DFT results

glassy Ta₂O₅, reaction Ta-O + H2 → Ta-H + H-O of one molecule with one Ta-O bond, one 1.98 Å bond screened for low saddle-point and product energies, nearest neighbours 5 O for the attacked Ta and 2 Ta for the leaving O, whose bond angle is 105° / r2SCAN+rVV10 (remark: a learned potential made the glass; other bonds change too; reducing the cations instead may be far more favourable; the attacked bond doesn't fully break) / zero-point energy correction to the transition-state energy relative to the free gas and the empty glass 0.09 eV / zero-point contribution to the energy of reaction (referenced to the isolated molecule and pristine glass) 0.24 eV